DFT results

When a recoil event initiated on the oxygen sublattice of HfO$_{2}$ (monoclinic baddeleyite structure, axes a < b < c, β = 99°, bonded to 4 Hf, 192-atom cell at 0 K, kicked about 3° off [001], 50° from pointing at a bonded neighbour, on a line that passes 0.2 Å from the O atom 2.6 Å ahead) is calculated with r2SCAN molecular dynamics (remark: may be off, as a trajectory didn't conserve energy well), the peak kinetic energy of any non-PKA atom (20.6 eV recoil) is 4.9 eV.
When a recoiling Si atom in Si (Fd-3m) (bonded to 4 Si, 144-atom cell at 0 K, kicked along [1 0.28 0.54], 26° from pointing at a bonded neighbour, on a line that passes 1.0 Å from the Si atom 2.1 Å ahead) is calculated with r2SCAN molecular dynamics, the peak kinetic energy of any non-PKA atom (6.91 eV recoil) is 3.0 eV, the peak kinetic energy of any non-PKA atom (8.29 eV recoil) is 3.4 eV, the peak kinetic energy of any non-PKA atom (9.95 eV recoil) is 4.0 eV, the peak kinetic energy of any non-PKA atom (11.9 eV recoil) is 4.8 eV, the peak kinetic energy of any non-PKA atom (14.3 eV recoil) is 5.7 eV and the peak kinetic energy of any non-PKA atom (17.2 eV recoil) is 6.7 eV.
We ran r2SCAN molecular dynamics on a recoiling N atom in AlN (P63mc) (wurtzite structure, bonded to 4 Al, 192-atom cell at 0 K, kicked about 3° off [11-20], 38° from pointing at a bonded neighbour, on a line that passes 0.2 Å from the N atom 3.1 Å ahead) and found that its peak kinetic energy of any non-PKA atom (11.9 eV recoil) is 1.9 eV, its peak kinetic energy of any non-PKA atom (14.3 eV recoil) is 2.1 eV, its peak kinetic energy of any non-PKA atom (17.2 eV recoil) is 2.4 eV, its peak kinetic energy of any non-PKA atom (18.8 eV recoil) is 2.6 eV and its peak kinetic energy of any non-PKA atom (20.6 eV recoil) is 2.7 eV.
When a recoil event initiated on the silicon sublattice of Si$_{3}$N$_{4}$ (β-Si3N4 structure, bonded to 4 N, 182-atom cell at 0 K, kicked along [-0.11 -0.13 0.24 1], 23° from pointing at a bonded neighbour, on a line that passes 0.7 Å from the N atom 1.6 Å ahead) is calculated with r2SCAN molecular dynamics, the peak kinetic energy of any non-PKA atom (11.9 eV recoil) is 4.0 eV, the peak kinetic energy of any non-PKA atom (17.2 eV recoil) is 6.1 eV, the peak kinetic energy of any non-PKA atom (20.6 eV recoil) is 7.5 eV, the peak kinetic energy of any non-PKA atom (24.8 eV recoil) is 9.2 eV, the peak kinetic energy of any non-PKA atom (29.7 eV recoil) is 11.2 eV and the peak kinetic energy of any non-PKA atom (35.7 eV recoil) is 13.5 eV.